## cadmium zinc telluride (Cd4ZnTe5) (space group R3m), hole transport
r2SCAN + spin-orbit coupling results
remark: The undoped crystal's own electrons and holes change the coefficient by 10 μV/K or more up to 10¹⁸ per cm³ at 900 K, and the second set's often at heavier doping and lower temperature too. Those values hang on the gap, and on giving electrons and holes the same relaxation time. r2SCAN usually makes a gap too narrow. HSE06 gives these bands a gap of 1.28 eV
thermoelectric power at 600 K and a carrier density of 1e+18 cm⁻³: 542 μV K⁻¹
thermoelectric power at 600 K and a carrier density of 1e+19 cm⁻³: 347 μV K⁻¹
thermoelectric power at 600 K and a carrier density of 1e+20 cm⁻³: 174 μV K⁻¹
thermoelectric power at 600 K and a carrier density of 1e+21 cm⁻³: 60 μV K⁻¹

## strontium gallium oxide (Sr5Ga6O14) (space group P2_1/c), conduction-band electrons
r2SCAN + spin-orbit coupling results
thermoelectric power at 600 K and a carrier density of 1e+18 cm⁻³: -456 μV K⁻¹
thermoelectric power at 600 K and a carrier density of 1e+19 cm⁻³: -262 μV K⁻¹
thermoelectric power at 600 K and a carrier density of 1e+20 cm⁻³: -100 μV K⁻¹